corundum (Al2O3), Zn_Al-Zr_Al pair, charge -1, spin 1/2, about C1 symmetry, nucleus: O with 3 Al at 1.81 to 1.94 Å and 1 Zr at 2.10 Å, 2.1 Å from the atom with the most spin by r2SCAN on HSE06 geometries => quadrupole coupling eQVzz/h of ¹⁷O 2.25 MHz, net spin on the atom (in its Voronoi cell) 0.065 electrons
HfO2 in Pca21, F on O's site next to Ti on Hf's site, charge -1, spin 1, on the O site with 3 Hf at a mean 2.10 Å, about C1 symmetry, nucleus: O with 3 Hf at 2.10 to 2.16 Å and 1 Ti at 2.19 Å, 2.19 Å from the atom with the most spin by PBEsol on HSE06 geometries (remark: the electron may be partly the host's own; the sign means little, as η is near 1) => quadrupole coupling eQVzz/h of ¹⁷O -0.79 MHz